Computed values

amorphous HfO2 with an OH surface density of 6.7 per nm², recoil ejection of Hf(OH) from the surface, Hf(OH) launched as a whole along the outward normal, its Hf having 6 bonds to surface O and lying 2.22 Å below the outermost atom, 1.19 nm² surface cell, T = 0 K by r2SCAN molecular dynamics (remark: not checked against measurements; a learned potential made the glass) → outward kinetic energy left to the Hf(OH)5 once it has escaped (estimated after a recoil of 15.52 eV) 0.12 eV, outward kinetic energy left to the Hf(OH)5 once it has escaped (estimated after a recoil of 17.12 eV) 2.15 eV, outward kinetic energy left to the Hf(OH)5 once it has escaped (estimated after a recoil of 28.54 eV) 12.18 eV